First-principles data

| Compound | Space group | System | Theory | Remark | Highest-frequency Γ mode without LO–TO splitting [cm-1] |
|---|---|---|---|---|---|
| Al2CuTi3 | P4/mmm, tetragonal | - | optPBE-vdW | without LO-TO splitting | 309 |
| Bi3AlSe6 | R3m | - | r2SCAN+D3(BJ) | without LO-TO splitting | 304 |
| PbBaSe2 | P63/mmc, hexagonal | - | DFT (PBEsol) | without LO-TO splitting | 167 |
| Cu3TaTi4 | P4/mmm, tetragonal | - | DFT (PBEsol) | without LO-TO splitting | 236 |
| Ga3ZnPt2Mg3 | P-62m, hexagonal | - | PET-MAD-S 1.6 (machine-learned potential) | without LO-TO splitting | 268 |
| Ag2AuIn | P4/mmm | - | DFT-LDA | without LO-TO splitting | 161 |
| Sc2MoAl3 | R-3m | - | DFT (PBEsol) | without LO-TO splitting | 454 |
| InGa3PBi3 | P3m1 | - | PET-OMAD-S (machine-learned potential) | without LO-TO splitting | 290 |
| CsSn2F5 | I4/mmm | - | DFT (PBEsol) | without LO-TO splitting | 243 |
| Si3Ge3N8 | R-3m, rhombohedral | fixed Zr3Si3N8 cell | MACE-MPA-0 (machine-learned potential) | without LO-TO splitting | 687 |
| Pb2Lu2O7 | Fd-3m, cubic | fixed Lu2Sn2O7 cell | r2SCAN meta-GGA | without LO-TO splitting | 730 |
| Ga4InP5 | I-4, tetragonal | - | DFT (PBEsol) | without LO-TO splitting | 376 |
| IrRu | P4/mmm, tetragonal | - | DFT-LDA | without LO-TO splitting | 182 |
| Ni2IrY3 | P4/mmm, tetragonal | - | HSE03 | without LO-TO splitting | 182 |
| AcNaSbH | P-6m2, hexagonal | +2% uniaxial strain parallel to [0001] | rVV10 | without LO-TO splitting | 761 |
| In4As3Sb | Pmm2, orthorhombic | - | PET-MAD-S 1.6 (machine-learned potential) | without LO-TO splitting | 215 |